First-principles data

adsorbate-free (111) surface of CoSi$_2$ with Si/Co/Si as its top three atomic layers, O atom (bonded to C; O-C 1.14 Å) of intact adsorbed CoCp(CO)2, θ = 0.91 nm⁻² by r²SCAN ΔSCF on r²SCAN+rVV10 geometries (remark: its lab check passed, but had no case like this; partly dissociated, with a bond stretched by over 18%) -> core-level O 1s binding energy (from the Fermi level, calibrated to one measured line) 533.01 eV
dehydrated a-SiO$_2$ surface carrying free OH groups (1.4 per nm²) alongside strained, exposed Si atoms, surface O atom (bonded to H and Si; donating an H bond to O; 2.5 Å below the adsorbate-free surface's top heavy atom) beside reacted EtCOOH (split into C3H5O2 (on Si) and H (on O)), θ = 0.69 nm⁻² by PBEsol ΔSCF on r²SCAN+rVV10 geometries (remark: its lab check passed, but had no case like this; one small patch, and a learned potential made the glass; the surface is metastable, as it has a lower form; other products may be lower) -> core-level O 1s binding energy (from the vacuum level of the adsorbate-free surface, calibrated to one measured line) 537.77 eV, core-level O 1s binding-energy shift (relative to the substrate's own line) -0.40 eV
fluorinated wurtzite ZnO(10-10), with 11.9 F per nm², O atom (in ClMoO2; bonded to Mo, and to Zn of the surface) of reacted MoO2Cl2 (split into ClMoO2 (on F, O and Zn) and Cl (on Zn)), coverage 0.75 per nm² by HSE06 ΔSCF on r²SCAN+rVV10 geometries (remark: its lab check passed, but had no case like this; the surface is metastable, as it has a lower form; other products may be lower; less sure, as electrons probably drifted into a level that the hole pulls down) -> core-level O 1s binding energy (from the vacuum level of the adsorbate-free surface, calibrated to one measured line) 538.01 eV, core-level O 1s binding-energy shift (relative to the substrate's own line) 0.76 eV
gaseous butylphosphonic acid (BuPO3H2), O atom (bonded to H and P; one of 2 alike), molecule in vacuo by HSE06 ΔSCF on r²SCAN+rVV10 geometries -> core-level O 1s binding energy (from the vacuum level, calibrated to one measured line) 539.46 eV, core-level O 1s binding-energy shift (relative to O bonded to 2 H in gaseous H2O) -0.44 eV
clean (110)-oriented RuAl surface, O atom (bonded to C and Si, and to Ru of the surface) of intact adsorbed SiMe3(OMe), θ = 1.00 nm⁻² by RPBE ΔSCF on r²SCAN+rVV10 geometries (remark: its lab check passed, but had no case like this; at best metastable, as a reacted form is lower) -> core-level O 1s binding energy (from the Fermi level, calibrated to one measured line) 532.62 eV
OH-terminated 4H-SiC(0001) (one OH per surface Si atom), surface O atom (bonded to H and Si, and to Mo of the adsorbate; donating an H bond to O; level with the adsorbate-free surface's top heavy atom; one of 2 alike) beside the adsorbed product of the step O-H* + MoO2Cl2 → O-MoO2Cl* + HCl, θ = 1.02 nm⁻² by PBEsol ΔSCF on r²SCAN+rVV10 geometries (remark: its lab check passed, but had no case like this; an idealized termination; the product may have lower forms) -> core-level O 1s binding energy (from the vacuum level of the adsorbate-free surface, calibrated to one measured line) 537.09 eV
TaN–monoclinic HfO$_2$–TaN junction with all three layers (001)-oriented, O atom (bonded to 3 Hf at 2.11 to 2.53 Å and 1 Ta at 2.23 Å; 2.2 Å into the monoclinic HfO2(001) from the electrode's outer plane) in a stack by r²SCAN ΔSCF (remark: atoms' shifts narrowly missed their lab check; one small model of the interface; the stack has a lower, rebuilt form; the oxide's binding energies are probably too high) -> core-level O 1s binding energy (from the Fermi level, calibrated to one measured line) 531.97 eV
amorphous Al2O3 with 7.2 OH per nm², surface O atom (bonded to H and 2 Al; donating an H bond to O; 2.5 Å below the adsorbate-free surface's top heavy atom) beside intact adsorbed HfF4, coverage 0.90 per nm² by r²SCAN ΔSCF on r²SCAN+rVV10 geometries (remark: its lab check passed, but had no case like this; one small patch, and a learned potential made the glass; the surface is metastable, as it has a lower form; a bond of the surface opens) -> core-level O 1s binding energy (from the vacuum level of the adsorbate-free surface, calibrated to one measured line) 538.10 eV, core-level O 1s binding-energy shift (relative to the substrate's own line) 2.07 eV, initial-state part of the O 1s shift (relative to the substrate's own line) 1.40 eV, final-state (screening) part of the O 1s shift (relative to the substrate's own line) 0.67 eV
clean Ru(0001), O atom (bonded to 3 Ru of the surface) of the adsorbed product of the step MoO2Cl2 → MoOCl2* + O*, θ = 0.99 nm⁻² by RPBE ΔSCF on r²SCAN+rVV10 geometries (remark: its lab check passed, but had no case like this; the product may have lower forms) -> core-level O 1s binding energy (from the Fermi level, calibrated to one measured line) 530.46 eV
clean, dimerized Si$_{0.5}$Ge$_{0.5}$(100) with p(2x2) dimer buckling, O atom (bonded to C, and to Si of the surface) of intact adsorbed acetic acid, θ = 0.82 nm⁻² by r²SCAN ΔSCF on r²SCAN+rVV10 geometries (remark: one random arrangement of the alloy; less sure, as electrons probably drifted into a level that the hole pulls down) -> core-level O 1s binding energy (from the vacuum level of the adsorbate-free surface, calibrated to one measured line) 538.72 eV
clean Cu(111), O atom (bonded to C, and to Cu of the surface) of intact adsorbed benzaldehyde, θ = 1.14 nm⁻² by PBEsol ΔSCF on r²SCAN+rVV10 geometries (remark: its lab check passed, but had no case like this) -> core-level O 1s binding energy (from the Fermi level, calibrated to one measured line) 530.43 eV
bare NiSi(010), in the setting Pnma, whose b is the shortest axis, O atom (bonded to W, and to Si of the surface) of intact adsorbed WOCl4, coverage 0.89 per nm² by r²SCAN ΔSCF on r²SCAN+rVV10 geometries (remark: its lab check passed, but had no case like this; the thin slab distorts; the surface is metastable, as it has a lower form; at best metastable, as a reacted form is lower) -> core-level O 1s binding energy (from the Fermi level, calibrated to one measured line) 531.01 eV
W(001)/orthorhombic Hf$_{0.5}$Zr$_{0.5}$O$_2$/W(001) stack with 6.0 extra O atoms per nm², O atom (bonded to 2 Hf at 2.03 to 2.12 Å and 1 Zr at 2.21 Å; 4.6 Å into the orthorhombic Hf0.5Zr0.5O2 from the electrode's outer plane that the polarization points towards) in a stack by r²SCAN ΔSCF (remark: atoms' shifts narrowly missed their lab check; one small model of the interface; the stack has a lower, rebuilt form; the oxide's binding energies are probably too high) -> core-level O 1s binding energy (from the Fermi level, calibrated to one measured line) 530.43 eV
adsorbate-free Si(100) with buckled Si-Si dimers in a p(2×2) arrangement, O atom (in OH; bonded to H, and to Si of the surface) of reacted SiMe3(OH) (split into C3H9Si (on Si) and OH (on Si)), θ = 0.85 nm⁻² by r²SCAN ΔSCF on r²SCAN+rVV10 geometries (remark: its lab check passed, but had no case like this; other products may be lower) -> core-level O 1s binding energy (from the vacuum level of the adsorbate-free surface, calibrated to one measured line) 537.04 eV
OH-terminated m-ZrO$_2$($\bar{1}$11) (4.5 bridging OH nm⁻²), surface O atom (bonded to 2 Zr; accepting an H bond from N; 0.4 Å below the adsorbate-free surface's top heavy atom) beside reacted Hf(NEtMe)4 (turned into C12H33HfN4 (with H from the slab, on O and Zr)), θ = 0.75 nm⁻² by HSE06 ΔSCF on r²SCAN+rVV10 geometries (remark: its lab check passed, but had no case like this; other products may be lower) -> core-level O 1s binding energy (from the vacuum level of the adsorbate-free surface, calibrated to one measured line) 533.63 eV, core-level O 1s binding-energy shift (relative to the substrate's own line) -1.01 eV
amorphous HfO$_2$ with a surface OH density of 6.7 nm⁻², O atom (in C2F3O2; bonded to C, and to Hf of the surface; one of 2 alike) of reacted CF3COOH (split into C2F3O2 (on Hf) and H (on O)), θ = 0.84 nm⁻² by r²SCAN ΔSCF on r²SCAN+rVV10 geometries (remark: its lab check passed, but had no case like this; one small patch, and a learned potential made the glass; other products may be lower) -> core-level O 1s binding energy (from the vacuum level of the adsorbate-free surface, calibrated to one measured line) 536.85 eV, core-level O 1s binding-energy shift (relative to the substrate's own line) 2.51 eV, initial-state part of the O 1s shift (relative to the substrate's own line) 1.34 eV, final-state (screening) part of the O 1s shift (relative to the substrate's own line) 1.17 eV
TiN(111) with a mixed O/OH termination (O:OH = 2:1) filling all sites of the next N layer, O atom (bonded to N, and to Ti of the surface) of intact adsorbed NO, θ = 1.08 nm⁻² by RPBE ΔSCF on r²SCAN+rVV10 geometries (remark: its lab check passed, but had no case like this; an idealized termination; a bond of the surface opens) -> core-level O 1s binding energy (from the Fermi level, calibrated to one measured line) 530.87 eV
TiN(001)/a-Al$_2$O$_3$/TiN(001) stack with 5.2 extra O atoms per nm², O atom (bonded to 3 Al at 1.75 to 1.88 Å; 3.6 Å into the amorphous Al2O3 from the electrode's outer plane) in a stack by LAK ΔSCF on r²SCAN geometries (remark: atoms' shifts narrowly missed their lab check; one small model of the interface; the stack has a lower, rebuilt form; the oxide's binding energies are probably too high) -> core-level O 1s binding energy (from the Fermi level, calibrated to one measured line) 530.02 eV
clean anatase TiO$_2$(101) surface, surface O atom (bonded to 2 Ti, and to Mo of the adsorbate; 0.3 Å above the adsorbate-free surface's top heavy atom) beside reacted MoOCl4 (split into Cl3MoO (on O and Ti) and Cl (on Ti)), θ = 0.86 nm⁻² by HSE06 ΔSCF on r²SCAN+rVV10 geometries (remark: its lab check passed, but had no case like this; other products may be lower) -> core-level O 1s binding energy (from the vacuum level of the adsorbate-free surface, calibrated to one measured line) 536.93 eV, core-level O 1s binding-energy shift (relative to the substrate's own line) 1.29 eV
hydroxylated (111)-oriented slab of bixbyite In$_2$O$_3$ with 3.4 bridged OH groups per nm², surface O atom (bonded to 4 In; 1.9 Å below the surface's top heavy atom; one of 9 alike) by r²SCAN ΔSCF on r²SCAN+rVV10 geometries -> core-level O 1s binding energy (from the vacuum level, calibrated to one measured line) 534.00 eV, core-level O 1s binding-energy shift (relative to the substrate's own line) 0.13 eV, initial-state part of the O 1s shift (relative to the substrate's own line) 0.20 eV, final-state (screening) part of the O 1s shift (relative to the substrate's own line) -0.07 eV
clean Mo(110), O atom (bonded to C and Si, and to Mo of the surface) of intact adsorbed SiMe3(OEt), θ = 0.89 nm⁻² by r²SCAN ΔSCF on r²SCAN+rVV10 geometries (remark: its lab check passed, but had no case like this) -> core-level O 1s binding energy (from the Fermi level, calibrated to one measured line) 532.89 eV
bare, unpassivated amorphous InGaZnO$_4$, O atom (bonded to C; one of 5 alike) of intact adsorbed dicobalt hexacarbonyl tert-butylacetylene, θ = 0.86 nm⁻² by HSE06 ΔSCF on r²SCAN+rVV10 geometries (remark: its lab check passed, but had no case like this; one small patch, and a learned potential made the glass; less sure, as electrons probably drifted into a level that the hole pulls down) -> core-level O 1s binding energy (from the vacuum level of the adsorbate-free surface, calibrated to one measured line) 539.44 eV, core-level O 1s binding-energy shift (relative to the substrate's own line) 3.39 eV
bare, unpassivated (001) surface of the C54 polymorph of TiSi$_2$, O atom (bonded to H and O) of intact adsorbed H2O2, θ = 0.64 nm⁻² by PBEsol ΔSCF on r²SCAN+rVV10 geometries (remark: its lab check passed, but had no case like this; the thin slab distorts; the surface is metastable, as it has a lower form; at best metastable, as a reacted form is lower) -> core-level O 1s binding energy (from the Fermi level, calibrated to one measured line) 531.36 eV
gaseous methanesulfonic acid (MeSO3H), O atom (bonded to H and S), molecule in vacuo by PBEsol ΔSCF on r²SCAN+rVV10 geometries -> core-level O 1s binding energy (from the vacuum level, calibrated to one measured line) 540.25 eV, core-level O 1s binding-energy shift (relative to O bonded to 2 H in gaseous H2O) 0.35 eV